First-principles data

## amorphous Ga-Zn oxide (Ga:Zn = 2:1), O atom (bonded to 3 Ga and 1 Zn; 3.28 Å from the defect) at interstitial H (charge +1; as a hydroxyl; nearest metals Ga at 2.4 Å, Ga at 2.5 Å, Zn at 2.5 Å, Ga at 2.6 Å and Ga at 3.4 Å)
r²SCAN results
remark: not checked against measurements; a learned potential made the glass; includes a lasting rearrangement of the glass; without the cell's charged background, about 0.2 eV higher per unit of positive charge; with the core hole its sign may differ
initial-state O 1s binding-energy shift (relative to its element's mean in the defect-free film): 0.12 eV
initial-state O 1s binding-energy shift (relative to the same atom without the defect): 0.20 eV

## a-InGaO (In:Ga = 1:5), O atom (bonded to 3 In and 1 Ga; 3.07 Å from the defect) at an O vacancy holding two H (charge 0; as two H on metals; the missing O was bonded to 3 Ga; nearest metals Ga at 2.0 Å, Ga at 2.1 Å, Ga at 2.5 Å, Ga at 3.4 Å and In at 3.5 Å)
r²SCAN results
remark: not checked against measurements; a learned potential made the glass; with the core hole its sign may differ
initial-state O 1s binding-energy shift (relative to its element's mean in the defect-free film): 0.73 eV
initial-state O 1s binding-energy shift (relative to the same atom without the defect): -0.21 eV